Ni4SnSb [P4mm, no. 99] / r²SCAN / density of states N(E) averaged over approximately EF ± 0.2 eV: 0.659 states/eV per atom